Computed values

1. monoclinic hafnium(IV) oxide, V_{O}-Sn_{Hf}, charge +2, on the O site with 3 Hf at 2.04 to 2.14 Å, atom: Hf with 6 O at 2.03 to 2.19 Å, 2.3 Å from the defect: DFT-r2SCAN Bader charge of Hf (ground state) 2.59 e, change in the Bader charge of Hf (from the perfect crystal) -0.06 e